{"compound": "B2 CoAl", "space_group": "Pm-3m", "method": "LDA (VWN)", "D(E) averaged from about 0.2 eV below to about 0.2 eV above EF [states/eV per atom]": 0.505, "average electron speed at the Fermi level [10⁵ m/s]": 3.106}
{"compound": "GeSiN2O", "space_group": "Cm", "system": "-1% uniaxial strain along [100]", "method": "PET-MAD-S 1.6 (machine-learned potential)", "strain energy Es [meV/atom]": 0.739, "tension-positive uniaxial stress [GPa]": -1.813}
{"compound": "PtNi3SiGe3", "space_group": "Pm", "system": "-2% biaxial strain in the (001) plane", "method": "MACE-MPA-0 (machine-learned potential)", "strain energy Es [meV/atom]": 7.251, "direction-averaged in-plane stress σip (positive for tension) [GPa]": -4.180}
{"compound": "wurtzite AlN", "space_group": "P63mc", "method": "PBEsol", "vL (polycrystal) [km/s]": 10.51, "polycrystalline shear wave velocity [km/s]": 6.050, "elastic Debye temperature θD [K]": 914.5, "measured": "longitudinal speed of sound = 10.4 km/s, transverse speed of sound = 6333 m/s (wurtzite), Debye temperature = 1150 K (298 K)"}
{"compound": "InGaSe2", "space_group": "R3m", "method": "r²SCAN+D3(BJ)", "harmonic mean of the directional hole effective masses [m0]": 0.254}
{"compound": "Ge3Si3N8", "space_group": "C2", "method": "HSE06@PBE", "calculated VBM–CBM gap [eV]": 4.47}
{"compound": "TiNb3C2N2", "space_group": "P3m1", "method": "rSCAN", "D(E) averaged from about 0.4 eV below to about 0.4 eV above EF [states/eV per atom]": 0.484}
{"compound": "AuVO2", "space_group": "R-3m", "system": "+0.75% uniaxial strain along [0001]", "method": "PBE+D3(BJ)", "remark": "doubtful", "lattice parameter c [angstrom]": 23.50}